Computed values

We ran vdW-DF-cx on the (110) Co₂NiCu₂ surface [I4mm, tetragonal] (3.5 Å thick layer) (remark: doubtful: it includes the strain energy of another functional's geometry) and found that its E_surf is 2.76 J/m^2.
We ran DFT (PBEsol) on the (100) ordered Mg₀.₅Zn₀.₅O surface [P4̄m2, tetragonal] (11.3 Å thick layer) and found that its E_surf is 1.22 J/m^2.
When the (001) LaCrF₆ surface [Fm3̄m, cubic] (8.4 Å thick layer) is calculated with r2SCAN meta-GGA, the E_surf is 0.55 J/m^2.
When the (110) surface of TiFe2Si [Fm-3m] (8.0 Å film) is calculated with r2SCAN+rVV10, the E_surf is 3.33 J/m^2.
When the (0001) surface of WCuAl [P3112] (6.4 Å film) is calculated with PET-MAD-S 1.6 (machine-learned potential), the E_surf is 1.77 J/m^2.
When the (100) surface of ZrRhAg2 [I4/mmm] (7.6 Å film) is calculated with HSE06 hybrid DFT (remark: doubtful: it includes the strain energy of another functional's geometry), the E_surf is 1.64 J/m^2.
We ran DFT (PBEsol) on the (010) surface of Ti6MoCo5 [Cmmm] (12.5 Å film) and found that its E_surf is 2.18 J/m^2.
When the (110) surface of La3Ga2Ge4 [C2/m] (12.0 Å film) is calculated with HSE06 hybrid DFT (remark: doubtful: it includes the strain energy of another functional's geometry), the E_surf is 0.73 J/m^2.
When the (100) Nb₆WPt surface [I4/mmm, tetragonal] (11.4 Å thick layer) is calculated with HSE06 hybrid DFT (remark: doubtful: it includes the strain energy of another functional's geometry), the E_surf is 2.54 J/m^2.
We ran r2SCAN meta-GGA on the (100) surface of RbNa2SbO4 [I-42m] (8.9 Å film) and found that its E_surf is 0.58 J/m^2.
When the (001) NbSi surface [P2₁3, cubic] (7.5 Å thick layer) is calculated with HSE12s+SOC (remark: doubtful: it includes the strain energy of another functional's geometry), the E_surf is 2.14 J/m^2.
We ran SevenNet-0 (machine-learned potential) on the (100) TaNb₆ surface [I4/mmm, tetragonal] (4.9 Å thick layer) and found that its E_surf is 2.61 J/m^2.
When the (100) surface of ZrNi2Al5 [I4/mmm] (8.0 Å film) is calculated with HSE06 hybrid DFT (remark: doubtful: it includes the strain energy of another functional's geometry), the E_surf is 1.92 J/m^2.
When the (010) surface of Hf2ZrIrAu2Al3 [Amm2] (17.5 Å film) is calculated with DFT (PBEsol), the E_surf is 2.06 J/m^2.
We ran PET-OMAD-S (machine-learned potential) on a (010)-oriented surface of TlI₃ (thallium triiodide) [Pnma, orthorhombic] (12.4 Å thick layer) and found that its E_surf is 0.06 J/m^2.
We ran DFT (PBEsol) on the (010) ordered Mg₀.₄Cd₀.₆Se₀.₄Te₀.₆ surface [Cm, monoclinic] (6.7 Å thick layer) and found that its E_surf is 0.37 J/m^2.
When the (001) surface of AuAsTe [C2/m] (13.1 Å film) is calculated with r2SCAN meta-GGA, the E_surf is 0.12 J/m^2.
When the (100) CaMnSb₂ surface [P4/nmm, tetragonal] (4.3 Å thick layer) is calculated with CHGNet 0.3.0 (machine-learned potential) (remark: not the ground state), the E_surf is 0.51 J/m^2.
When the (100) NaAgF₂ surface [C2/m, monoclinic] (13.6 Å thick layer) is calculated with r2SCAN meta-GGA, the E_surf is 0.26 J/m^2.
When the (112̄0) LaIrCoO₆ surface [P312, trigonal] (10.1 Å thick layer) is calculated with r2SCAN meta-GGA (remark: doubtful), the E_surf is 1.26 J/m^2.
When a (010)-oriented surface of SrS₃ (strontium trisulfide) [Aea2, orthorhombic] (16.1 Å thick layer) is calculated with MACE-MPA-0 (machine-learned potential), the E_surf is 0.25 J/m^2.
We ran MACE-MPA-0 (machine-learned potential) on the (0001) FeCo₃Ni₃ surface [P6₃/m, hexagonal] (10.0 Å thick layer) and found that its E_surf is 2.13 J/m^2.
When the (110) CaYPt₂ surface [P4/mmm, tetragonal] (7.3 Å thick layer) is calculated with MS-PBEl (remark: doubtful: it includes the strain energy of another functional's geometry), the E_surf is 0.99 J/m^2.
We ran MACE-MPA-0 (machine-learned potential) on the (010) La₂Fe₂Al₂C surface [C2/m, monoclinic] (4.2 Å thick layer) and found that its E_surf is 1.11 J/m^2.